Calculated properties

Na$_2$S$_2$O$_7$ [P$\bar{1}$] was studied in r2SCAN meta-GGA, where its incompressibility equals 32 GPa.
Co$_3$Y$_2$Si$_5$ [C2/c] was studied in r2SCAN meta-GGA, where its atomic volume equals 14.6 Å^3/atom.
ordered CuAlSe$_{1.5}$S$_{0.5}$ [C2] was studied in HSE06 hybrid DFT, where its calculated minimum direct band gap equals 2.52 eV and its calculated SOC-corrected band gap equals 2.49 eV.
Li4CrO4 [Cmcm] was studied in r2SCAN+U, where its incompressibility equals 89 GPa.
Within r2SCAN meta-GGA, the (11-26) surface of Y2Rh3Ge [R-3m] is found to have a surface energy γ of 1.62 J m-2.
Within HSE06 hybrid DFT, ordered Ga$_{0.8}$Al$_{0.2}$Sb [R3m] is found to have a calculated band gap of 0.97 eV. In experiments on Ga0.8Al0.2Sb (alloy, F-43m), the band gap is 0.94 eV (300 K, cast ingot, p-type 8.6e17 to 2.8e18 cm-3, optical).
MnSc$_3$C$_3$ [Cmcm] was studied in r2SCAN meta-GGA, where its enthalpy of formation equals -0.51 eV atom⁻¹.
Co$_2$CrTi$_3$ [Cmmm] (no spin) was studied in r2SCAN meta-GGA, where its enthalpy of formation equals -0.18 eV atom⁻¹.
Within r2SCAN meta-GGA, FeMn$_2$B$_2$ [P4/mbm] is found to have an incompressibility of 222 GPa.
The (10$\bar{1}$1) facet of NiNb [R$\bar{3}$m] was studied in r2SCAN meta-GGA, where its surface energy γ equals 2.61 J m-2.
The (10$\bar{1}$2) facet of Pd$_2$ZrP$_2$ [P$\bar{3}$m1] was studied in r2SCAN meta-GGA, where its work function equals 4.64 eV.
Within r2SCANh, ScBi$_3$O$_6$ [R$\bar{3}$] (no spin) is found to have a calculated minimum direct band gap of 3.64 eV and a density ρ of 7.95 g/cm³.
Within r2SCAN+rVV10, hexagonal NbB$_2$ is found to have an atomic volume of 9.2 Å^3/atom.
The (010) surface of LaIrIn2 [Cmcm] was studied in learned potential, on a structure that it relaxed and DFT didn't, where its E$_{ads}$ of CO (MLIP energy and geometry, no DFT relaxation) equals -1.53 eV.
The (0 1 0) facet of Na$_2$ZnNbP$_3$O$_{12}$ [Cc] was studied in r2SCAN meta-GGA, where its surface energy γ equals 0.91 J m-2.
Al$_7$Pt$_4$Ca$_3$ [Immm] was studied in r2SCAN meta-GGA, where its atomic volume equals 19.1 Å^3/atom.